Computed values

W2Mo3S6Se4 (Cm, no. 8), nanosheet, 1-layer-thick film
functional: optB88-vdW
remark: doubtful: it includes the strain energy of another functional's geometry
energy of formation: -0.8 eV per atom

MgLaZn2In (I-4m2)
functional: rev-vdW-DF2
remark: doubtful: it includes the strain energy of another functional's geometry
energy of formation: -0.4 eV per atom

Sc2SnO2 (I4/mmm, no. 139)
functional: r2SCAN
energy of formation: -2.7 eV per atom

NaLi3Mn2Br4Cl4 (Pm)
functional: r2SCAN
energy of formation: -1.8 eV per atom

SrScSn (P4/nmm, no. 129)
functional: LDA
remark: doubtful: it includes the strain energy of another functional's geometry
energy of formation: -0.6 eV per atom

TiSnS3Se (Cm, no. 8), nanosheet, 1-layer-thick film
functional: HSE06+D3(BJ)
remark: doubtful: it includes the strain energy of another functional's geometry
energy of formation: -0.8 eV per atom

K4InBr2Cl3 (C2/m, no. 12)
functional: PBEsol
energy of formation: -1.7 eV per atom

SnGeSb4Te8 (Pm, no. 6)
functional: SevenNet-l3i5+D3(BJ) (machine-learned potential)
energy of formation: -0.2 eV per atom